First-principles data

crystal; space group; case; theory; remark; on-site IFC of Au (softest axis) [eV/Å²]; on-site IFC of Au (intermediate axis) [eV/Å²]; on-site spring constant k_max of gold in the direction of greatest stiffness [eV/Å²]
4H-SiC; P63mc, no. 186; Au dopant on a C site (Au_C), 4H, hexagonal C site, charge state +3; HSE06; from a small supercell, whose images affect the defect strongly; 15.9; 15.9; 16.3